Computed values

Crystal & System & Method & Remark & Solution energy with NH$_{3}$ consumed and H$_{2}$O released [eV per N] & Absolute change in vacuum-level offset upon doping [eV] \\
\hline
Pca2_1 ZrO$_{2}$ (010) slab in vacuum (6 cation layers) & polar axis c, 2×1 cell, bare, doped with 2 N for O and 1 O vacancy per 54 Å² cell, dopants in the middle layers & r2SCAN+rVV10 & not checked against measurements; includes a rearrangement of a face & 2.704 & 0.01 \\